A sulfur–vacancy defect pair (S_As–Vac_Ga) in gallium arsenide (spin state with total moment 1 μB for defect charge -1 and 0 μB for defect charge -2) was studied in HSE06 (remark: such energies were too low in their lab check), where its vertical optical emission energy, conduction band to defect, charge -1 before capture equals 0.70 eV, its vertical optical ionization energy, electron to the conduction band, initial charge state -2 equals 1.00 eV, its vertical emission energy for radiative hole capture at charge state -2 equals 0.35 eV and its vertical valence-band-to-defect transition energy, initial charge -1 equals 0.65 eV.
Within HSE06, a copper-for-aluminum substitution in rhombohedral perovskite lanthanum aluminate (spin state with total moment 2 μB for defect charge 0 and 1 μB for defect charge -1) (remark: such energies were too low in their lab check) is found to have a vertical optical emission energy, conduction band to defect, charge 0 before capture of 2.45 eV, a vertical optical ionization energy, electron to the conduction band, initial charge state -1 of 4.55 eV, a vertical emission energy for radiative hole capture at charge state -1 of 0.91 eV and a vertical valence-band-to-defect transition energy, initial charge 0 of 3.02 eV.